Computed values

formula; symmetry; theory; result
BaNbVO6; Pc; r2SCAN meta-GGA; "ρ_calc 5.21 g/cm³; decomposition energy ΔE_d (compound minus competing phases) 33 meV per atom; E_coh 6.31 eV/atom"
Sr2Ir3Pt; R-3m; r2SCAN meta-GGA; "ρ_calc 13.65 g/cm³; E_coh 5.58 eV/atom; density of states at the Fermi level 0.505 per eV per atom"
Co2InP2; I4/mmm; DFT (PBEsol); "ρ_calc 6.05 g/cm³; density of states at the Fermi level 0.41 per eV per atom"
Nd3Th2C4; Immm; r2SCAN meta-GGA; "ρ_calc 8.15 g/cm³; decomposition energy ΔE_d (compound minus competing phases) 92 meV per atom; density of states at the Fermi level 0.37 per eV per atom"
ThHg; Pm-3m; r2SCAN+rVV10; "ρ_calc 13.08 g/cm³; E_coh 3.80 eV/atom; density of states at the Fermi level 0.852 per eV per atom"
alpha-barium dichromate; -; r2SCAN meta-GGA; "ρ_calc 3.66 g/cm³; decomposition energy ΔE_d (compound minus competing phases) -3 meV per atom; E_coh 5.11 eV/atom"
YCdSb; P4/nmm; r2SCAN meta-GGA; "ρ_calc 6.53 g/cm³; decomposition energy ΔE_d (compound minus competing phases) 189 meV per atom; E_coh 3.32 eV/atom; density of states at the Fermi level 0.28 per eV per atom"
monoclinic cadmium orthotellurate; -; r2SCAN+rVV10; "ρ_calc 7.51 g/cm³; decomposition energy ΔE_d (compound minus competing phases) -55 meV per atom; E_coh 3.73 eV/atom"